Ca3Ga2Ge3O12 (Ia-3d) was studied in r²SCAN, where its G-modulus equals 81 GPa and its Young's modulus equals 206 GPa. Measurements on it find a shear modulus of 71 GPa (garnet, single crystal, average from measured elastic constants, Brillouin scattering) and a Young's modulus of 186 GPa (garnet, single crystal, average from measured elastic constants, Brillouin scattering).
Within HSE06, NaHoO2 (C2/c) (remark: 4f levels left out) is found to have a calculated direct band gap of 5.95 eV.
Within r²SCAN, Ir16Si15Sb (Cm) is found to have a mass per unit volume of 12.96 g cm⁻³, an energy relative to the most stable decomposition products of 22 meV/atom, a cohesive energy of 6.52 eV atom⁻¹ and a density of states at the Fermi level of 0.34 per eV per atom.
epsilon-Fe5Al8 was studied in r²SCAN, where its atomic volume equals 13.1 Å³ per atom.
Within r²SCAN, the rutile TaO2 (100) surface is found to have a surface energy γ of 1.58 J/m².
Within the study of a defect (r2SCAN, against HSE06's band edges), a P_i center in triclinic In4Sn3O12 (#2) is found to have an E_f(defect) at E_F = (E_V + E_C)/2 for the most favorable chemical potentials of -3.11 eV and an interstitial formation energy at mid-gap (elemental reference) of -5.03 eV.
Within r²SCAN, the rhombohedral Y2Co3Si (11-23) surface (#166) is found to have a surface energy γ of 1.44 J/m².
trigonal K4Hf5O12 (#164) was studied in HSE06, where its formation energy from the elements equals -3.06 eV atom⁻¹.
Within r²SCAN, orthorhombic V12MnGe3 (#47) is found to have a compression modulus of 179 GPa.
Within HSE06, hexagonal BaZnBe2O4 (#190) is found to have a calculated bandgap of 4.37 eV.
monoclinic LaBiO3 (#15) was studied in HSE06, where its calculated direct band gap equals 4.23 eV.
Within r²SCAN, CuTi16Sn3O40 (P1) is found to have a net spin moment of 0.00 μB per atom.